First-principles data

Compound & Space group & Functional & Remark & Energy relative to the composition-weighted average of AgInSe2O8 and AgInS2O8 in their C2/m forms [meV atom⁻¹] \\
\hline
AgInSeSO8 & Cm, monoclinic & HSE03 & doubtful: it includes the strain energy of another functional's geometry & 4.125 \\